Computed values

- protolytic elimination of HCl from GeCl4 + HN(CH3)2 to form GeCl3N(CH3)2 in the gas phase: ωB97M-V//ωB97X-D3(BJ) heat of reaction ΔH at 298 K 28.1 kJ mol⁻¹, reaction Gibbs energy ΔrG at 100 °C and 1 bar 31.2 kJ mol⁻¹, reaction Gibbs energy ΔrG at 200 °C and 1 bar 32.4 kJ mol⁻¹, reaction Gibbs energy ΔrG at 300 °C and 1 bar 33.4 kJ mol⁻¹, reaction Gibbs energy ΔrG at 400 °C and 1 bar 34.4 kJ mol⁻¹